Simulation summary

Within r²SCAN+rVV10 on rev-vdW-DF2 geometries, an ordered monolayer of the amine C18H39N (R-NH2 → RNH2*, R = octadecyl) on pristine (001) facet of monoclinic-phase ZrO2 (molecules packed at 2.48 per nm², 2 to a cell) (remark: not checked against measurements; the surface may rebuild to a lower form; includes a rearrangement of the surface) is found to have a monolayer formation energy per molecule from the uncoated substrate and the vapor (negative values favorable) of -2.97 eV. An ordered monolayer of the amine C12H27N (R-NH2 → RNH2*, R = dodecyl) on bare WC(0001), ending in W (3.9 molecules per nm², 2 per cell) was studied in optB88-vdW on rev-vdW-DF2 geometries (remark: not checked against measurements), where its monolayer formation energy per molecule from the uncoated substrate and the vapor (negative values favorable) equals -2.46 eV. Within rev-vdW-DF2, an ordered monolayer of the aminosilane C22H49NSi (O-H* + R-SiMe2(NMe2) → O-SiMe2R* + HNMe2, R = octadecyl) on hydroxylated (1-102) surface of α-Al2O3, with 4.1 terminal and 4.1 bridging OH per square nanometre (molecules packed at 2.05 per nm², 1 to a cell) (remark: not checked against measurements) is found to have a monolayer formation energy per molecule from the uncoated substrate and the vapor (negative values favorable) of -2.32 eV and an area-normalized reaction energy with respect to the uncoated substrate and the vapor (negative values favorable) of -4.8 eV/nm². An ordered monolayer of the amine C10H6F17N (R-NH2 → RNH2*, R = 1H,1H,2H,2H-perfluorodecyl) on bare wurtzite ZnO(10-10) (molecules packed at 1.99 per nm², 1 to a cell) was studied in BEEF-vdW on rev-vdW-DF2 geometries (remark: not checked against measurements), where its monolayer formation energy per molecule from the uncoated substrate and the vapor (negative values favorable) equals -2.02 eV. Within r²SCAN+rVV10 on rev-vdW-DF2 geometries, an ordered monolayer of the phosphonic acid C11H25O4P (R-PO(OH)2 → RPO3H* + H*, R = 11-hydroxyundecyl, H* on a surface anion) on clean rutile TiO2(110) (molecules packed at 3.49 per nm², 2 to a cell) (remark: not checked against measurements; sensitive to the slab's thickness; protons moved, so the layer isn't quite the equation's product) is found to have a monolayer formation energy per molecule from the uncoated substrate and the vapor (negative values favorable) of -3.63 eV. Within optB88-vdW on rev-vdW-DF2 geometries, an ordered monolayer of the phosphonic acid C12H27O3P (R-PO(OH)2 → RPO3H* + H*, R = dodecyl, H* on a surface anion) on uncoated MgO(100) substrate (molecules packed at 4.55 per nm², 2 to a cell) (remark: not checked against measurements; protons moved, so the layer isn't quite the equation's product; the molecules pull a cation off the surface, and may etch it) is found to have a monolayer formation energy per molecule from the uncoated substrate and the vapor (negative values favorable) of -4.12 eV. An ordered monolayer of the carboxylic acid C5H10O2 (R-COOH → RCOO* + H*, R = butyl, H* on a surface anion) on uncoated AlN(10-10) substrate (molecules packed at 2.59 per nm², 2 to a cell) was studied in optB88-vdW on rev-vdW-DF2 geometries (remark: not checked against measurements), where its monolayer formation energy per molecule from the uncoated substrate and the vapor (negative values favorable) equals -5.05 eV. Within BEEF-vdW on rev-vdW-DF2 geometries, an ordered monolayer of the alkyne C8H6 (R-C≡CH → RCC* + ½ H2, R = phenyl) on pristine (111) facet of Rh (molecules packed at 4.6 per nm², 2 to a cell) (remark: not checked against measurements) is found to have a monolayer formation energy per molecule from the uncoated substrate and the vapor (negative values favorable) of -1.48 eV and a substrate work function before coating of 5.36 eV. An ordered monolayer of the carboxylic acid C7H5F9O2 (R-COOH → RCOO* + ½ H2, R = 1H,1H,2H,2H-perfluorohexyl) on bare Cu(100) (2.25 molecules per nm², 1 per cell) was studied in rev-vdW-DF2 (remark: not checked against measurements), where its monolayer formation energy per molecule from the uncoated substrate and the vapor (negative values favorable) equals -1.30 eV, its area-normalized reaction energy with respect to the uncoated substrate and the vapor (negative values favorable) equals -2.9 eV/nm² and its substrate work function before coating equals 4.81 eV. An ordered monolayer of the amine C4H11N (R-NH2 → RNH2*, R = butyl) on bare tetragonal SrTiO3(001), SrO-ended (molecules packed at 4.95 per nm², 3 to a cell) was studied in rev-vdW-DF2 (remark: not checked against measurements), where its monolayer formation energy per molecule from the uncoated substrate and the vapor (negative values favorable) equals -1.00 eV and its area-normalized reaction energy with respect to the uncoated substrate and the vapor (negative values favorable) equals -5.0 eV/nm². An ordered monolayer of the alkene C14H28 (C-H* + R-CH=CH2 → C-CH2CH2R*, R = dodecyl) on diamond(111), with one H on each top C atom (5.21 molecules per nm², 2 per cell) was studied in r²SCAN+rVV10 on rev-vdW-DF2 geometries (remark: not checked against measurements), where its monolayer formation energy per molecule from the uncoated substrate and the vapor (negative values favorable) equals -1.38 eV. Within optB88-vdW on rev-vdW-DF2 geometries, an ordered monolayer of the amine C12H27N (R-NH2 → RNH2*, R = dodecyl) on pristine (111) facet of Au (molecules packed at 3.92 per nm², 2 to a cell) (remark: not checked against measurements; without the herringbone reconstruction) is found to have a monolayer formation energy per molecule from the uncoated substrate and the vapor (negative values favorable) of -1.89 eV. Within rev-vdW-DF2, an ordered monolayer of the amine C10H6F17N (R-NH2 → RNH2*, R = 1H,1H,2H,2H-perfluorodecyl) on clean rutile SnO2(110) (molecules packed at 2.33 per nm², 1 to a cell) (remark: not checked against measurements; sensitive to the slab's thickness) is found to have a monolayer formation energy per molecule from the uncoated substrate and the vapor (negative values favorable) of -2.59 eV and an area-normalized reaction energy with respect to the uncoated substrate and the vapor (negative values favorable) of -6.0 eV/nm². Within rev-vdW-DF2, an ordered monolayer of the phosphonic acid C7H9O3P (R-PO(OH)2 → RPO3H* + ½ H2, R = benzyl) on pristine (0001) facet of Ru (molecules packed at 4.54 per nm², 2 to a cell) (remark: not checked against measurements) is found to have a monolayer formation energy per molecule from the uncoated substrate and the vapor (negative values favorable) of -2.25 eV, an area-normalized reaction energy with respect to the uncoated substrate and the vapor (negative values favorable) of -10.2 eV/nm² and a substrate work function before coating of 5.34 eV. An ordered monolayer of the alkyne C6H10 (R-C≡CH → RCC* + ½ H2, R = butyl) on bare Ag(111) (4.63 molecules per nm², 1 per cell) was studied in rev-vdW-DF2 (remark: not checked against measurements), where its monolayer formation energy per molecule from the uncoated substrate and the vapor (negative values favorable) equals -0.33 eV, its area-normalized reaction energy with respect to the uncoated substrate and the vapor (negative values favorable) equals -1.5 eV/nm² and its substrate work function before coating equals 4.77 eV. An ordered monolayer of the amine C12H27N (R-NH2 → RNH2*, R = dodecyl) on bare Ni(111) (4.81 molecules per nm², 1 per cell) was studied in optB88-vdW on rev-vdW-DF2 geometries (remark: not checked against measurements), where its monolayer formation energy per molecule from the uncoated substrate and the vapor (negative values favorable) equals -2.17 eV. Within r²SCAN+rVV10 on rev-vdW-DF2 geometries, an ordered monolayer of the carboxylic acid C13H23F3O2 (R-COOH → RCOO* + ½ H2, R = 12,12,12-trifluorododecyl) on uncoated TiN(100) substrate (molecules packed at 3.74 per nm², 1 to a cell) (remark: not checked against measurements) is found to have a monolayer formation energy per molecule from the uncoated substrate and the vapor (negative values favorable) of -3.48 eV and a substrate work function before coating of 2.80 eV. An ordered monolayer of the aminosilane C11H19NSi (O-H* + R-SiMe2(NMe2) → O-SiMe2R* + HNMe2, R = benzyl) on 4H-SiC(0001) with one OH on every top-layer Si atom (molecules packed at 2.44 per nm², 1 to a cell) was studied in rev-vdW-DF2 (remark: not checked against measurements; on the hexagonally stacked one of this polytype's two terraces), where its monolayer formation energy per molecule from the uncoated substrate and the vapor (negative values favorable) equals -0.37 eV and its area-normalized reaction energy with respect to the uncoated substrate and the vapor (negative values favorable) equals -0.9 eV/nm². An ordered monolayer of the phosphonic acid C11H23O3P (R-PO(OH)2 → RPO3H* + H*, R = undec-10-enyl, H* on a surface anion) on uncoated GaN(10-10) substrate (molecules packed at 4.06 per nm², 2 to a cell) was studied in optB88-vdW on rev-vdW-DF2 geometries (remark: not checked against measurements; protons moved, so the layer isn't quite the equation's product), where its monolayer formation energy per molecule from the uncoated substrate and the vapor (negative values favorable) equals -5.60 eV. An ordered monolayer of the thiol C11H22S (R-SH → RS* + ½ H2, R = undec-10-enyl) on pristine (111) facet of Al (molecules packed at 4.15 per nm², 2 to a cell) was studied in BEEF-vdW on rev-vdW-DF2 geometries (remark: not checked against measurements; a thicker slab binds a little more weakly), where its monolayer formation energy per molecule from the uncoated substrate and the vapor (negative values favorable) equals -1.69 eV. An ordered monolayer of the thiol C11H22S (R-SH → RS* + ½ H2, R = undec-10-enyl) on bare NiAl(110) (4.33 molecules per nm², 1 per cell) was studied in optB88-vdW on rev-vdW-DF2 geometries (remark: not checked against measurements), where its monolayer formation energy per molecule from the uncoated substrate and the vapor (negative values favorable) equals -2.27 eV. An ordered monolayer of the phosphonic acid C11H23O3P (R-PO(OH)2 → RPO3H* + ½ H2, R = undec-10-enyl) on pristine (111) facet of Ir (molecules packed at 3.93 per nm², 1 to a cell) was studied in BEEF-vdW on rev-vdW-DF2 geometries (remark: not checked against measurements; a thicker slab probably binds a little more strongly), where its monolayer formation energy per molecule from the uncoated substrate and the vapor (negative values favorable) equals -1.43 eV. An ordered monolayer of the carboxylic acid C7HF5O2 (R-COOH → RCOO* + ½ H2, R = pentafluorophenyl) on pristine (110) facet of W (molecules packed at 2.83 per nm², 1 to a cell) was studied in BEEF-vdW on rev-vdW-DF2 geometries (remark: not checked against measurements; a carboxylate has bent over, and binds through its carbon too), where its monolayer formation energy per molecule from the uncoated substrate and the vapor (negative values favorable) equals -1.99 eV. Within optB88-vdW on rev-vdW-DF2 geometries, an ordered monolayer of the sulfonic acid C10H5F17O3S (R-SO3H → RSO3* + H*, R = 1H,1H,2H,2H-perfluorodecyl, H* on a surface anion) on bare hexagonal La2O3(0001) (molecules packed at 2.99 per nm², 2 to a cell) (remark: not checked against measurements; includes a rearrangement of the surface) is found to have a monolayer formation energy per molecule from the uncoated substrate and the vapor (negative values favorable) of -3.81 eV.